DFT results

Calculations on Bi substituting for Pt in SnPtS3Se in Cm (1 in 6) with r2SCAN+D3(BJ) yield a computed largest gap near E<sub>F</sub> of 0.632 eV and a computed HOMO-LUMO gap of 0.000 eV.
With HSE06, we obtain for the neutral point defect Si<sub>Ge</sub> (site 2 of 3) in ordered Sn<sub>0.375</sub>Si<sub>0.125</sub>Ge<sub>0.5</sub> in Amm2 (32-atom cell, chemical potentials of the pure elements) (remark: doubtful: it includes the strain energy of another functional's geometry) a ΔE<sub>f</sub> of 0.1 eV.
Calculations on P substituting for Si (site 4 of 4) in TiSi4C5 in Cm (1 in 12) with rev-vdW-DF2 (remark: doubtful) yield a total spin magnetic moment of the cell of 0.253 μB and a largest atomic spin magnetic moment of 0.044 μB.
Calculations on the (100) surface of DyRuAsO in P4/nmm (4.0 Å film) with PBEsol+SOC yield a workfunction of 4.4 eV.
Calculations on the (100) surface of RaBe2P2 in I4/mmm (7.5 Å film) with r2SCAN+D3(BJ)-ATM yield a surface formation energy of 0.9 J/m².
Calculations on a thin (110)-oriented layer of CaScAu<sub>4</sub> (ca. 10 Å thick, outermost gold exchanged for palladium) with r²SCAN yield a computed E<sub>gap</sub> of 0.0 eV.
Calculations on TlAsTe<sub>2</sub> in R-3m with r²SCAN yield an elastic modulus C<sub>44</sub> of 28.93 GPa, a Poisson's ratio (Hill) of 0.248, a v<sub>L</sub> (polycrystal) of 3.036 km s⁻¹, a polycrystalline shear wave velocity of 1.756 km s⁻¹ and a Debye temperature (elastic) of 184.9 K.
With r2SCAN+D4, we obtain for the neutral point defect Va<sub>Ca</sub> in CaMg<sub>2</sub>PAs in P3m1 (45-site supercell) (remark: doubtful: the moment doesn't fit the electron count, so bands are partly filled on this k-mesh) a total spin magnetic moment of the cell of 1.204 μB and a largest atomic spin magnetic moment of 0.091 μB.